DFT results

We ran rev-vdW-DF2//r2SCAN+rVV10 on the reaction O-H* + RuO4 → O-RuO3(OH)* at a full inhibitor layer of 2,2,6,6-tetramethyl-3,5-heptanedione (enol) (bound by Hthd + OH* → C11H19O2* + H2O; 1.4 per nm²), less one molecule per cell, on amorphous SiO2 with 4.1 OH per nm² (1.45 nm² cell) (remark: not checked against measurements; one patch of a glass that a learned potential made; the slab has a lower form) and found that its apparent activation energy relative to the separated reactants is 0.73 eV, its E_a from the adsorbed state is 1.12 eV, its ΔE_TS, inhibited minus uninhibited surface, each at its best site is 0.02 eV and its energy change of reaction from isolated reactants to adsorbed products is 0.61 eV.